Computed values

| formula | case | theory | remark | result |
|---|---|---|---|---|
| α-cristobalite SiO2(101) with 4.9 single silanols per nm² | Cl atom (in Cl3H2HfO2Y; bonded to Hf; accepting an H bond from O; one of 3 alike) of the adsorbed product of the step Y-O-H* + HfCl4 → Y-O-HfCl3* + HCl (earlier: YCp3 binds at O-H and loses Cp as CpH, then H2O replaces the grafted group's Cp with OH, releasing CpH (twice)), coverage 0.61 per nm² | PBEsol ΔSCF on r2SCAN+rVV10 geometries | not checked against measurements; one OH had gained or lost an atom beforehand, which the equation doesn't show; the product may have lower forms | Cl 2p3/2 binding energy shift relative to Cl bonded to Hf in gas-phase HfCl4 -0.77 eV |
| H interstitial in amorphous In-Ga-Zn-O (In:Ga:Zn = 2:1:2) | 161-atom model no. 7 | r2SCAN | a learned potential made the glass; not checked against measurements | site-averaged energy over all O sites above the lowest-energy form found, q = +1 0.87 eV; root-mean-square deviation of the site energy from its mean over all O sites, q = +1 0.39 eV |